| Compound | Case | Method | Remark | Harmonic O–H bond-stretching wavenumber [cm⁻¹] | d_O-H [angstrom] | Bader charge of the hydrogen atom [e] |
|---|---|---|---|---|---|---|
| interstitial H in amorphous In-Sn oxide (In:Sn = 5:1) | charge +1, as a hydroxyl whose O is bonded to Sn at 2.00 Å, In at 2.26 Å, with the next O 1.89 Å from H | r²SCAN | a learned potential made the glass; this method's wavenumbers just missed their lab check | 3369 | 0.985 | 0.63 |
| amorphous indium tungsten oxide (In:W = 5:1 in atomic ratio) with interstitial hydrogen | charge -1, H bonded to an O whose In neighbours lie at 2.13 and 2.18 Å, next O at 1.93 Å from the H | r²SCAN | a learned potential made the glass; this method's wavenumbers just missed their lab check | 3560 | 0.975 | 0.62 |